Simulation summary

With HSE06 hybrid DFT, we obtain for Ti4Pt4Si3Ge (P-43m) (remark: doubtful: it includes the strain energy of another functional's geometry) an energy of mixing from TiPtGe and TiPtSi in the F-43m structure of -0.282 meV/atom.